Hf1 In1 Ni1 Rh1 [F-43m] / DFT (r2SCAN) / relative change in magnetic moment per unit volumetric strain, (dM/M)/(dV/V) 4.45 / inverse volume compressibility 172 GPa
Cu1 F5 La1 [C2/c] / DFT (r2SCAN) / relative change in magnetic moment per unit volumetric strain, (dM/M)/(dV/V) 0.06 / inverse volume compressibility 61.0 GPa
Co1 Cr1 Nb1 [Amm2] / DFT (r2SCAN) / relative change in magnetic moment per unit volumetric strain, (dM/M)/(dV/V) 3.36 / inverse volume compressibility 200 GPa
Sc3 Zr2 [C2/m] / DFT (r2SCAN) / relative change in magnetic moment per unit volumetric strain, (dM/M)/(dV/V) 0.45 / inverse volume compressibility 67.2 GPa